Simulation summary

HSE06 run on AuSnSb₂(100) surface [Cmmm], t_film = 8.8 Å finished: calculated band-gap energy = 0.0 eV